Computed values

According to r²SCAN, the Si vacancy in zinc-blende GeSi (ordered model, charge +2) (remark: a lower structure may have been missed; this charge state may not be the stable one) has a distance of the 4 nearest-neighbour Ge atoms from the vacant lattice site of 2.39 Å.